Simulation summary

Q: What does r²SCAN give for Ti_Ni at the NiAl(110)/α-quartz SiO2(0001) coincidence interface with O-terminated SiO2 (substitutional solute on the Ni sublattice at 1.6 Å from the interfacial plane, 1.74 nm² per solute, 15:8 supercell matching, rotation 30°, in-plane strain in SiO2 of 2.9% and 0.8%) (remark: not checked against measurements; an idealized interface, with no sites tried inside the SiO2; the partner has distorted)?
A: The bulk-to-segregation-site energy difference for the solute, substitutional in bulk NiAl as reference (negative = exothermic segregation) is -2.32 eV.

Task: estimate the r²SCAN result for Ni-site Mg at the [1-10] symmetric tilt Σ3 (112) grain boundary in CsCl-type NiAl (one solute per 0.80 nm² of GB, occupying the most loosely packed Ni site) (remark: not checked against measurements).
Answer: bulk-to-segregation-site energy difference for the solute, substitutional in bulk NiAl as reference (negative = exothermic segregation) -0.27 eV